We ran r²SCAN + Boltzmann transport with electron-phonon scattering on L10 MgIn (remark: this method missed its lab check on Hall coefficients for a constant mean free path; the functionals disagree on the Hall coefficient's sign) and found that its ordinary weak-field Hall coefficient at 295 K (negative if electron-like) (field along a) is -0.149 ×10⁻¹⁰ m³/C, its ordinary weak-field Hall coefficient at 295 K (negative if electron-like) (field along c) is -0.190 ×10⁻¹⁰ m³/C, its ordinary weak-field Hall coefficient at 295 K (negative if electron-like) (averaged over directions) is -0.163 ×10⁻¹⁰ m³/C and its phonon-limited Hall mobility at 295 K (from the means over directions) is 3.1 cm²/(V s).
We ran PBEsol + Boltzmann transport with a constant mean free path on potassium (K) [Fm-3m] (r2SCAN lattice parameters and atomic positions) (remark: the same calculation in r2SCAN missed its lab check) and found that its ordinary weak-field Hall coefficient at 295 K (negative if electron-like) is -4.80 ×10⁻¹⁰ m³/C.
We ran HSE06 + Boltzmann transport with a constant relaxation time on La3V2N6 [I4/mmm] (r2SCAN lattice parameters and atomic positions) (remark: the same calculation in r2SCAN missed its lab check on Hall coefficients for a constant mean free path; so anisotropic that a polycrystal's value can lie far from the mean; numerically unsure, as it hardly conducts in one direction) and found that its ordinary weak-field Hall coefficient at 295 K (negative if electron-like) (field along a) is -4.35 ×10⁻¹⁰ m³/C, its ordinary weak-field Hall coefficient at 295 K (negative if electron-like) (field along c) is -9.39 ×10⁻¹⁰ m³/C and its ordinary weak-field Hall coefficient at 295 K (negative if electron-like) (averaged over directions) is -6.03 ×10⁻¹⁰ m³/C.
We ran LAK + Boltzmann transport with a constant mean free path on HfRhGe [Pnma] (r²SCAN geometry, b < a < c setting) (remark: the same calculation in r2SCAN missed its lab check) and found that its ordinary weak-field Hall coefficient at 295 K (negative if electron-like) (field along a) is -1.29 ×10⁻¹⁰ m³/C, its ordinary weak-field Hall coefficient at 295 K (negative if electron-like) (field along b) is 2.22 ×10⁻¹⁰ m³/C, its ordinary weak-field Hall coefficient at 295 K (negative if electron-like) (field along c) is 1.32 ×10⁻¹⁰ m³/C and its ordinary weak-field Hall coefficient at 295 K (negative if electron-like) (averaged over directions) is 0.751 ×10⁻¹⁰ m³/C.
When rhombohedral silver antimony telluride (r2SCAN lattice parameters and atomic positions) is calculated with PBEsol + Boltzmann transport with a constant relaxation time (remark: the same calculation in r2SCAN missed its lab check on Hall coefficients for a constant mean free path; without dispersion, so weakly bound layers or chains may lie too far apart; the lattice has imaginary phonons at 295 K in one or more functionals; the mean Hall coefficient's sign depends on the scattering that is assumed), the ordinary weak-field Hall coefficient at 295 K (negative if electron-like) (field along a) is -9.57 ×10⁻¹⁰ m³/C, the ordinary weak-field Hall coefficient at 295 K (negative if electron-like) (field along c) is -5.71 ×10⁻¹⁰ m³/C and the ordinary weak-field Hall coefficient at 295 K (negative if electron-like) (averaged over directions) is -8.29 ×10⁻¹⁰ m³/C.
We ran HSE06 + Boltzmann transport with a constant mean free path on Ti2C [Fd-3m] (r2SCAN structure) (remark: the same calculation in r2SCAN missed its lab check) and found that its ordinary weak-field Hall coefficient at 295 K (negative if electron-like) is -1.13 ×10⁻¹⁰ m³/C.
When CaPtAl [Pnma] (r2SCAN structure, axes b < a < c) is calculated with r²SCAN+SOC + Boltzmann transport with a constant relaxation time (remark: the same calculation in r2SCAN missed its lab check on Hall coefficients for a constant mean free path; the mean Hall coefficient's sign depends on the scattering that is assumed; so anisotropic that a polycrystal's value can lie far from the mean), the ordinary weak-field Hall coefficient at 295 K (negative if electron-like) (field along a) is 4.50 ×10⁻¹⁰ m³/C, the ordinary weak-field Hall coefficient at 295 K (negative if electron-like) (field along b) is -7.74 ×10⁻¹⁰ m³/C, the ordinary weak-field Hall coefficient at 295 K (negative if electron-like) (field along c) is 2.53 ×10⁻¹⁰ m³/C and the ordinary weak-field Hall coefficient at 295 K (negative if electron-like) (averaged over directions) is -0.236 ×10⁻¹⁰ m³/C.
We ran r²SCAN+SOC + Boltzmann transport with a constant mean free path on MnP-type molybdenum monoarsenide (r²SCAN geometry, b < a < c setting) (remark: the same calculation in r2SCAN missed its lab check) and found that its ordinary weak-field Hall coefficient at 295 K (negative if electron-like) (field along a) is -4.35 ×10⁻¹⁰ m³/C, its ordinary weak-field Hall coefficient at 295 K (negative if electron-like) (field along b) is -6.89 ×10⁻¹⁰ m³/C, its ordinary weak-field Hall coefficient at 295 K (negative if electron-like) (field along c) is 2.61 ×10⁻¹⁰ m³/C and its ordinary weak-field Hall coefficient at 295 K (negative if electron-like) (averaged over directions) is -2.88 ×10⁻¹⁰ m³/C.
We ran LAK + Boltzmann transport with a constant relaxation time on Al2Y [Fd-3m] (r2SCAN structure) (remark: the same calculation in r2SCAN missed its lab check on Hall coefficients for a constant mean free path) and found that its ordinary weak-field Hall coefficient at 295 K (negative if electron-like) is 2.68 ×10⁻¹⁰ m³/C.
When ZrGa2 [Cmmm] (r2SCAN structure, axes a < c < b) is calculated with LAK + Boltzmann transport with a constant relaxation time (remark: the same calculation in r2SCAN missed its lab check on Hall coefficients for a constant mean free path; a component's sign depends on the scattering that is assumed), the ordinary weak-field Hall coefficient at 295 K (negative if electron-like) (field along a) is -3.06 ×10⁻¹⁰ m³/C, the ordinary weak-field Hall coefficient at 295 K (negative if electron-like) (field along b) is 2.79 ×10⁻¹⁰ m³/C, the ordinary weak-field Hall coefficient at 295 K (negative if electron-like) (field along c) is 3.00 ×10⁻¹⁰ m³/C and the ordinary weak-field Hall coefficient at 295 K (negative if electron-like) (averaged over directions) is 0.908 ×10⁻¹⁰ m³/C.
When LaOs4B4 [P42/n] (r2SCAN lattice parameters and atomic positions) is calculated with HSE06 + Boltzmann transport with a constant mean free path (remark: the same calculation in r2SCAN missed its lab check), the ordinary weak-field Hall coefficient at 295 K (negative if electron-like) (field along a) is 5.01 ×10⁻¹⁰ m³/C, the ordinary weak-field Hall coefficient at 295 K (negative if electron-like) (field along c) is 5.87 ×10⁻¹⁰ m³/C and the ordinary weak-field Hall coefficient at 295 K (negative if electron-like) (averaged over directions) is 5.30 ×10⁻¹⁰ m³/C.
When Hf6PtAl2 [P-62m] (r2SCAN lattice parameters and atomic positions) is calculated with HSE06 + Boltzmann transport with a constant relaxation time (remark: the same calculation in r2SCAN missed its lab check on Hall coefficients for a constant mean free path; so anisotropic that a polycrystal's value can lie far from the mean), the ordinary weak-field Hall coefficient at 295 K (negative if electron-like) (field along a) is -3.00 ×10⁻¹⁰ m³/C, the ordinary weak-field Hall coefficient at 295 K (negative if electron-like) (field along c) is 15.2 ×10⁻¹⁰ m³/C and the ordinary weak-field Hall coefficient at 295 K (negative if electron-like) (averaged over directions) is 3.08 ×10⁻¹⁰ m³/C.
When Pd15P2 [R-3] (r2SCAN lattice parameters and atomic positions) is calculated with r²SCAN+SOC + Boltzmann transport with a constant relaxation time (remark: the same calculation in r2SCAN missed its lab check on Hall coefficients for a constant mean free path; the mean Hall coefficient's sign depends on the scattering that is assumed), the ordinary weak-field Hall coefficient at 295 K (negative if electron-like) (field along a) is -6.39 ×10⁻¹⁰ m³/C, the ordinary weak-field Hall coefficient at 295 K (negative if electron-like) (field along c) is -5.33 ×10⁻¹⁰ m³/C and the ordinary weak-field Hall coefficient at 295 K (negative if electron-like) (averaged over directions) is -6.04 ×10⁻¹⁰ m³/C.
We ran r²SCAN+SOC + Boltzmann transport with a constant relaxation time on LaIr3 [R-3m] (r2SCAN lattice parameters and atomic positions) (remark: the same calculation in r2SCAN missed its lab check on Hall coefficients for a constant mean free path) and found that its ordinary weak-field Hall coefficient at 295 K (negative if electron-like) (field along a) is 5.46 ×10⁻¹⁰ m³/C, its ordinary weak-field Hall coefficient at 295 K (negative if electron-like) (field along c) is 1.98 ×10⁻¹⁰ m³/C and its ordinary weak-field Hall coefficient at 295 K (negative if electron-like) (averaged over directions) is 4.30 ×10⁻¹⁰ m³/C.
We ran LAK + Boltzmann transport with a constant relaxation time on BaPdSn3 [I4mm] (r2SCAN lattice parameters and atomic positions) (remark: the same calculation in r2SCAN missed its lab check on Hall coefficients for a constant mean free path; a component's sign depends on the scattering that is assumed) and found that its ordinary weak-field Hall coefficient at 295 K (negative if electron-like) (field along a) is 3.04 ×10⁻¹⁰ m³/C, its ordinary weak-field Hall coefficient at 295 K (negative if electron-like) (field along c) is 5.72 ×10⁻¹⁰ m³/C and its ordinary weak-field Hall coefficient at 295 K (negative if electron-like) (averaged over directions) is 3.93 ×10⁻¹⁰ m³/C.
When ScIr3Si7 [R-3c] (r2SCAN structure) is calculated with PBEsol + Boltzmann transport with a constant mean free path (remark: the same calculation in r2SCAN missed its lab check; its Fermi surface is small, so slight doping could change this greatly; the mean Hall coefficient's sign depends on the scattering that is assumed), the ordinary weak-field Hall coefficient at 295 K (negative if electron-like) (field along a) is -45.2 ×10⁻¹⁰ m³/C, the ordinary weak-field Hall coefficient at 295 K (negative if electron-like) (field along c) is -150 ×10⁻¹⁰ m³/C and the ordinary weak-field Hall coefficient at 295 K (negative if electron-like) (averaged over directions) is -80.0 ×10⁻¹⁰ m³/C.
We ran PBEsol + Boltzmann transport with a constant mean free path on LaPd2Ga3 [P6/mmm] (r2SCAN lattice parameters and atomic positions) (remark: the same calculation in r2SCAN missed its lab check) and found that its ordinary weak-field Hall coefficient at 295 K (negative if electron-like) (field along a) is 1.39 ×10⁻¹⁰ m³/C, its ordinary weak-field Hall coefficient at 295 K (negative if electron-like) (field along c) is 0.631 ×10⁻¹⁰ m³/C and its ordinary weak-field Hall coefficient at 295 K (negative if electron-like) (averaged over directions) is 1.14 ×10⁻¹⁰ m³/C.
We ran PBEsol + Boltzmann transport with a constant relaxation time on YB2C2 [P4/mbm] (r2SCAN structure) (remark: the same calculation in r2SCAN missed its lab check on Hall coefficients for a constant mean free path) and found that its ordinary weak-field Hall coefficient at 295 K (negative if electron-like) (field along a) is -2.43 ×10⁻¹⁰ m³/C, its ordinary weak-field Hall coefficient at 295 K (negative if electron-like) (field along c) is -2.86 ×10⁻¹⁰ m³/C and its ordinary weak-field Hall coefficient at 295 K (negative if electron-like) (averaged over directions) is -2.57 ×10⁻¹⁰ m³/C.
We ran PBEsol + Boltzmann transport with a constant relaxation time on Nb4NiSi [P4/mcc] (r2SCAN lattice parameters and atomic positions) (remark: the same calculation in r2SCAN missed its lab check on Hall coefficients for a constant mean free path; so anisotropic that a polycrystal's value can lie far from the mean) and found that its ordinary weak-field Hall coefficient at 295 K (negative if electron-like) (field along a) is 1.61 ×10⁻¹⁰ m³/C, its ordinary weak-field Hall coefficient at 295 K (negative if electron-like) (field along c) is 3.74 ×10⁻¹⁰ m³/C and its ordinary weak-field Hall coefficient at 295 K (negative if electron-like) (averaged over directions) is 2.32 ×10⁻¹⁰ m³/C.
When orthorhombic tungsten ditelluride (r2SCAN-optimized geometry with lattice parameters a < b < c) is calculated with HSE06 + Boltzmann transport with a constant mean free path (remark: the same calculation in r2SCAN missed its lab check; without dispersion, so weakly bound layers or chains may lie too far apart; its Fermi surface is small, so slight doping could change this greatly; this method found a gap on its coarse mesh, which may be false; so anisotropic that a polycrystal's value can lie far from the mean), the ordinary weak-field Hall coefficient at 295 K (negative if electron-like) (field along a) is -26.6 ×10⁻¹⁰ m³/C, the ordinary weak-field Hall coefficient at 295 K (negative if electron-like) (field along b) is -25.6 ×10⁻¹⁰ m³/C, the ordinary weak-field Hall coefficient at 295 K (negative if electron-like) (field along c) is -29.5 ×10⁻¹⁰ m³/C and the ordinary weak-field Hall coefficient at 295 K (negative if electron-like) (averaged over directions) is -27.2 ×10⁻¹⁰ m³/C.
When LuNi4Sn [F-43m] (r2SCAN lattice parameters and atomic positions) is calculated with HSE06 + Boltzmann transport with a constant relaxation time (remark: the same calculation in r2SCAN missed its lab check on Hall coefficients for a constant mean free path), the ordinary weak-field Hall coefficient at 295 K (negative if electron-like) is 2.33 ×10⁻¹⁰ m³/C.
We ran r²SCAN + Boltzmann transport with a constant relaxation time on NiPdP [P-62m] (r2SCAN lattice parameters and atomic positions) (remark: this method missed its lab check on Hall coefficients for a constant mean free path; a component's sign depends on the scattering that is assumed) and found that its ordinary weak-field Hall coefficient at 295 K (negative if electron-like) (field along a) is 1.78 ×10⁻¹⁰ m³/C, its ordinary weak-field Hall coefficient at 295 K (negative if electron-like) (field along c) is -1.08 ×10⁻¹⁰ m³/C and its ordinary weak-field Hall coefficient at 295 K (negative if electron-like) (averaged over directions) is 0.828 ×10⁻¹⁰ m³/C.
We ran HSE06 + Boltzmann transport with a constant mean free path on CsCl-type LuPd [Pm-3m] (r2SCAN structure) (remark: the same calculation in r2SCAN missed its lab check) and found that its ordinary weak-field Hall coefficient at 295 K (negative if electron-like) is -0.740 ×10⁻¹⁰ m³/C.
We ran r²SCAN+SOC + Boltzmann transport with a constant relaxation time on InTaSe2 [P-6m2] (r2SCAN structure) (remark: the same calculation in r2SCAN missed its lab check on Hall coefficients for a constant mean free path; the lattice has imaginary phonons at 295 K in one or more functionals; a component's sign depends on the scattering that is assumed) and found that its ordinary weak-field Hall coefficient at 295 K (negative if electron-like) (field along a) is 3.48 ×10⁻¹⁰ m³/C, its ordinary weak-field Hall coefficient at 295 K (negative if electron-like) (field along c) is -2.38 ×10⁻¹⁰ m³/C and its ordinary weak-field Hall coefficient at 295 K (negative if electron-like) (averaged over directions) is 1.52 ×10⁻¹⁰ m³/C.